Calculated properties

When B substituting for C, plus added H, near the SiO2/4H-SiC(11-20) interface (2.2 Å into the 4H-SiC from interface 1) is calculated with HSE06 (remark: one site in one model), the net spin moment (charge state +1) is 1 μB and the largest Hirshfeld spin of one atom, on B (charge state +1) is 0.27 μB.
We ran HSE06 on a single oxygen vacancy flanked by 2 N that substitute for 2 O, near the interface of amorphous HfO2 on amorphous SiO2 (1.2 Å into the amorphous HfO2 from interface 1) (remark: one site in one model; involves a charge at which two N have bonded as N2 or its anion) and found that its net spin moment (charge state +4) is 0.00 μB.